## (V_S + F) complex near the h-BN/monolayer-MoS2 interface, 1.5 Å from interface 1, on the MoS2 monolayer side
HISS results
remark: one site in one model; includes a wider rearrangement of the stack; a broken-symmetry spin state; not checked against measurements
binding energy (positive if bound) relative to a free F atom (charge -1 before and after): 3.48 eV
binding energy (positive if bound) relative to a free F atom (Fermi level at the CBM of monolayer MoS2): 3.55 eV

## fifth transition state in the aqueous cleavage of the Si-O bond of Si(NH2)3-OSiH3 (a cluster model of silicon oxynitride) by H2PO4⁻, 3 further explicit waters, etchant at 1 mol/L, associative path; at this point: H transfer
ωB97M-V/SMD//B3LYP-D4 results
Si-O Wiberg bond order (bond to the leaving group): 0.56
intrinsic atomic orbital charge on the central Si: 1.74 e
intrinsic atomic orbital charge on the leaving O: -1.04 e

## amorphous In-Ga-Zn-O (In:Ga:Zn = 10:1:1), O atom (bonded to 3 In; to 4 In without the defect; 2.48 Å from the defect) at interstitial H (charge -1; as H on metal; nearest metals In at 1.9 Å, In at 2.1 Å, Ga at 2.3 Å, Ga at 2.6 Å and In at 2.8 Å)
HSE06 on r²SCAN geometries results
remark: such values missed their lab check; a learned potential made the glass; usually not the lowest form at this charge
quadrupole coupling C_Q of ¹⁷O: 4.84 MHz

## MgZn7Se8 [F-43m], interstitial B, an ordered alloy
r²SCAN results
remark: the spin is unsure; a lower state may be missing
unpaired electrons (charge +1): 0.0
unpaired electrons (charge 0): 1
unpaired electrons (charge -1): 0.0
local moment on the B atom (charge 0, in its PAW sphere): 0.17 μB

## gas-phase insertion Pt(CH3)3Cp + SiHCl → Pt(SiHClCH3)(CH3)2Cp
ωB97M-V//ωB97X-D3(BJ) results
Eckart tunneling factor at the highest transition state (100 °C): 1
Eckart tunneling factor at the highest transition state (200 °C): 1
Eckart tunneling factor at the highest transition state (300 °C): 1
Eckart tunneling factor at the highest transition state (400 °C): 1

## β-gallia, complex formed by Li replacing Ga and an O monovacancy, mean bond lengths 1.91 Å to the 3 Ga neighbours of the O site and 2.00 Å to the 6 O neighbours of the Ga site, net magnetization 1 μB at charge -1 and 0 μB at charge -2, metastable configuration of charge -2
r²SCAN results
remark: one charge is never the lowest (negative U); such energies were too low in their lab check
vertical photoionization energy (electron release from charge -2): 2.05 eV

## clean (10-10)-oriented AlN surface, N atom (bonded to H and 2 Si, and to Al of the surface; donating an H bond to N) of intact adsorbed SiMe3(NHSiMe3), coverage 0.59 × 10¹⁴ cm⁻²
HSE06 ΔSCF on r²SCAN+rVV10 geometries results
remark: not checked against measurements; at best metastable, as a reacted form is lower
core-level N 1s binding-energy shift (relative to N bonded to H and 2 Si in gaseous SiMe3(NHSiMe3)): 0.89 eV

## interstitial carbon near the 4H-SiC(1-100)/SiO2 interface, 0.6 Å into the amorphous SiO2 from interface 2, bonded to 1 O + 1 Si at charge +2, bonded to 3 Si at charge -2, Fermi level at the VBM of 4H-SiC, against graphite
r²SCAN results
remark: one site in one model; includes a wider rearrangement of the stack; its rebonding leaves an atom further out short of a bond; the defect moves or rebonds away from this site; not checked against measurements
formation energy (charge -2): 9.87 eV

## Si2N2O film on the Si(001) substrate, Si atom (bonded to 1 F at 1.61 Å and 3 Si at 2.36 to 2.44 Å; bonded to the added F; 1.1 Å into the Si from the interface) at a Si dangling bond (backed by three Si) with added F (charge 0; 0.3 Å into the Si from the interface) in a stack
HSE06 ΔSCF results
remark: atoms' shifts narrowly missed their lab check; one small model of the interface; the frozen core made Si's shifts 12% too large in test molecules
core-level Si 2p binding-energy shift (relative to the same atom without the defect): 1.07 eV

## the reaction Al(CH3)3* → Al(CH3)2* + CH3* on Al/Ir-terminated IrAl(110) precovered with 7.8 Cl per nm², 1.02 nm² cell
rev-vdW-DF2 results
remark: this method missed its lab check on clean surfaces' barriers; the layer rearranges into a higher form than its reference, and a lower one may exist; only an estimate, as no saddle converged
reverse activation barrier from the separately adsorbed products: 0.39 eV

## gaseous V(OiPr)2, name: diisopropoxovanadium
binary-encounter-Bethe (BEB) theory on G0W0 levels//ωB97X-D3(BJ) results
remark: not checked against measurements
total electron-impact ionization cross section at 50 eV: 24.0 Å²
total electron-impact ionization cross section at 70 eV: 25.7 Å²
total electron-impact ionization cross section at 100 eV: 25.3 Å²
total electron-impact ionization cross section at 200 eV: 20.5 Å²
total electron-impact ionization cross section at 500 eV: 12.3 Å²
total electron-impact ionization cross section at 1000 eV: 7.50 Å²

## an isolated pair of neutral Os and Hg atoms, lowest electronic state found, head-on collision, by centre-of-mass energy
scalar-relativistic MP2 results
remark: not checked against measurements; lacks spin-orbit coupling, which matters here
distance of closest approach (at 30 eV): 1.571 Å
distance of closest approach (at 100 eV): 1.277 Å

## Zr2Al2O7 (amorphous), reaction Zr-O + H2 → Zr-H + H-O of one molecule with one Zr-O bond, one typical site with d(Zr–O) = 2.16 Å, CN(attacked Zr) = 6 O, CN(leaving O) = 1 Al + 2 Zr, angles at O = 117° and 125° to this bond
PBE0-D3(BJ) on r²SCAN+rVV10 geometries results
remark: the same calculation in r2SCAN+rVV10 missed its lab check on reaction energies; a learned potential made the glass; other bonds change too; the search is unsure in glasses with a metal; the attacked bond doesn't fully break
reaction energy (from the free gas and the empty glass, negative if favourable): 1.33 eV

## O vacancy near the a-SiO2/monolayer-MoS2 interface, 4.5 Å into the amorphous SiO2 from interface 1, total charge 0, reaction: Si-Si + H2O → Si-OH + H-Si
r²SCAN+rVV10 + harmonic transition-state theory results
remark: one path at one site in one model; may include a change elsewhere in the stack; the products have a lower arrangement; only H's modes are counted; no tunnelling; not checked against measurements
kinetic isotope effect on the reverse rate, hydrogen over deuterium (at 125 °C): 2.4
kinetic isotope effect on the reverse rate, hydrogen over deuterium (at 400 °C): 1.8

## CH3CHCHN(CH3)CH3 adsorbed on Ni/Si-terminated NiSi(010) (axes b < a < c)
RPBE//rev-vdW-DF2 results
remark: the same calculation in rev-vdW-DF2 missed its lab check
adsorption energy (negative if bound): -0.42 eV
formation energy (against CH4(g), NH3(g) and H2(g)): 5.36 eV

## adsorbed SiH2CH3 on a CoSi(100) surface terminated by cobalt and silicon and already carrying 2.6 acetylacetonate ligands per square nanometer, 1.56 nm² cell, acac: acetylacetonate
optB88-vdW//rev-vdW-DF2 results
remark: the same calculation in rev-vdW-DF2 missed its lab check on clean surfaces; the clean surface's cell may differ in width
change in adsorption energy from the clean surface (positive if weaker): 1.05 eV

## H–Si(100)(2×1) with one Si–H bond per dimer atom, C atom (in C8H18N2Ni; bonded to H, N and 2 C; one of 2 alike) of the adsorbed product of the step Si-H* + Ni(iPr-amd)2 → Si-Ni(iPr-amd)* + HiPr-amd (iPr-amd = N,N'-diisopropylacetamidinato), coverage 0.85 × 10¹⁴ cm⁻²
r²SCAN+rVV10 results
remark: the product may have lower forms
bond length C-H: 1.10 Å
bond length C-N: 1.45 Å
shortest bond length C-C: 1.52 Å
longest bond length C-C: 1.53 Å
height above the adsorbate-free surface's top heavy atom: 3.3 Å

## GaN (gallium(III) nitride), complex formed by Al replacing Ga and a Ga monovacancy, charge -3, C1 symmetry, further mode above the host's phonon bands: the highest of 3, largest on an N with 3 Ga as neighbours
r²SCAN results
harmonic wavenumber: 803 cm-1

## the aqueous cleavage of the Si-O bond of Si(CH3)(OH)2-OSiH3 (a cluster model of a low-k organosilicate) by acid hydrolysis with H3O⁺, no further explicit waters, etchant at 1 mol/L, associative path
LC-ωPBE-D3(BJ)/SMD//B3LYP-D4 results
remark: this method missed its lab check; with so few waters the separated reactants lie too high, so the etchant seems too reactive
Gibbs energy of the reactant complex relative to the separated reactants (25 °C): -11.8 kJ/mol
Gibbs energy of the first transition state relative to the separated reactants (Si-O forms, 25 °C): 64.3 kJ/mol
Gibbs energy of the intermediate relative to the separated reactants (adduct, 25 °C): 51.0 kJ/mol
Gibbs energy of the second transition state relative to the separated reactants (Si-O breaks, 25 °C): 56.6 kJ/mol
Gibbs energy of the product complex relative to the separated reactants (25 °C): 20.5 kJ/mol

## 4H-carborundum, complex formed by B replacing C and Sc replacing Si, charge-state-specific ground-state geometry
r²SCAN results
remark: the pair may not be bound; its two charges lie on unlike sites or axes; not checked against measurements
transition level above valence band (-1/-2): 2.05 eV
pressure coefficient of the transition level's height above the valence band (-1/-2): 7 meV/GPa
pressure coefficient of the transition level's depth below the conduction band (-1/-2): -4 meV/GPa

## amorphous GeSe2 network, reaction Ge-Se + HBr → Ge-Br + H-Se of one molecule with one Ge-Se bond, at one 2.51 Å bond picked as typical, with the attacked Ge bonded to 3 Se and 1 Ge, and the leaving Se to 3 Ge at angles of 105° and 111° to the bond
PBE0-D3(BJ) on r²SCAN+rVV10 geometries results
remark: the same calculation in r2SCAN+rVV10 missed its lab check on reaction energies; a learned potential made the glass
reaction energy (from the free gas and the empty glass, negative if favourable): -0.04 eV

## an extra Ga atom in amorphous Zn2SiO4, charge +1, Fermi level at mid-gap, mean over cells' lowest sites
r²SCAN+rVV10 on r²SCAN geometries results
remark: not checked against measurements; a learned potential made the glass
solution energy (against bulk Ga): -0.98 eV
solution energy (against a free Ga atom): -4.01 eV

## clean C54-TiSi2(001), Cl atom (bonded to Mo) of intact adsorbed MoCl5, coverage 0.64 × 10¹⁴ cm⁻²
RPBE ΔSCF on r²SCAN+rVV10 geometries results
remark: its lab check passed, but had no case like this; the thin slab distorts; the surface is metastable, as it has a lower form; at best metastable, as a reacted form is lower; a charge-transfer final state, so the main line may lie higher
core-level Cl 2p3/2 binding energy (from the Fermi level, calibrated to one measured line): 197.17 eV

## monoclinic ZrO2 [P21/c], C on O's site next to N on O's site, charge +1, at a 3-fold site of O, C1 symmetry, local vibrational mode: the only one, mainly a stretch of N-C
PBEsol at r²SCAN's lattice results
remark: its lab check passed, but had no case like this
harmonic wavenumber: 1498 cm-1

## zinc-blende GaAs [F-43m], Ga on As's site next to interstitial Li, charge 0, Cs but nearly C3v symmetry, local vibrational mode: the highest of 4, mainly a stretch of Ga-Li
r²SCAN results
share of the mode's kinetic energy (on the defect's Li): 0.86
share of the mode's kinetic energy (on a Ga 2.49 Å from the defect's Li): 0.09
angle of the motion from a ⟨111⟩ direction (for the defect's Li): 6 degrees

## baddeleyite-type hafnium dioxide, complex formed by La replacing Hf and Li at an interstitial site, q = +1, S = 1/2, approximately C1 symmetry
PBEsol on HSE06 geometries results
net spin on all the Hf atoms: -0.02 electrons
net spin on all the La atoms: 0.02 electrons
net spin on all the Li atoms: 0.00 electrons
net spin on all the O atoms: 1.01 electrons

## reaction SiCl4* → SiCl3* + Cl* on Si-terminated PtSi(011) (axes b < a < c) precovered with 3.8 PF3 per nm², in-plane cell area 1.58 nm²
r²SCAN+rVV10//rev-vdW-DF2 results
remark: the same calculation in rev-vdW-DF2 missed its lab check on clean surfaces' barriers; the layer has a lower arrangement that the search missed; the barrier may be too high, as the path starts above the reactants' lowest state; the surface itself rearranges; the layer rearranges into a higher form than its reference, and a lower one may exist; it binds differently on the clean surface
energy of the transition state less that on the clean surface, both relative to the gas: 0.68 eV

## H at the coincidence-site interface formed by joining Cu(111) to W(110), areal solute density 1/1.11 nm⁻², commensurate 10:8 surface cells, θ = 5.3°, ε(W) = -0.3%, -2.3%
PBEsol results
remark: the same calculation in r2SCAN missed its lab check; an idealized interface, with no sites tried inside the W; the conductor would break within itself first
Rice-Wang change in the work of separation per solute atom (negative if embrittling) (solute on the Cu fracture surface): -0.39 eV

## 3-atom Zn cluster on clean Ge(100), p(2×2) asymmetric-dimer reconstruction, no reaction with the surface
PBEsol results
remark: the same calculation in r2SCAN+rVV10 missed its lab check; may include a change of the surface itself
energy of the heaped or upright form less the flat-lying form: 0.72 eV

## Si0.5Ge0.5(100)-(2×1) with one F per dimer atom, etch step (*Ge)GeF3 + F(g) → *Ge• + GeF4(g) (F• breaking the last Ge-Ge back bond; once the site has reacted with 2 F2), surface area of 1.22 nm² per cell
r²SCAN+rVV10 results
remark: one random arrangement of the alloy; other bonds change too
zero-point correction to the reaction energy (from the separated reactants to the separated products): 0.04 eV

## C diffusion along the Σ9 (221)[1-10] symmetric tilt grain boundary in fcc Cu
r²SCAN results
remark: this method missed its lab check
migration barrier of the interstitial C (along [1-10]): 0.37 eV
migration barrier of the interstitial C (along [11-4]): 1.19 eV

## H interstitial in amorphous Ga-Sn-O (Ga:Sn = 1:1), charge: -1, H–Sn bond: 1.68 Å, nearest O to H: 2.29 Å
r²SCAN results
remark: a learned potential made the glass; this method's wavenumbers just missed their lab check
highest harmonic wavenumber of H: 2036 cm-1
Bader charge of H: -0.29 e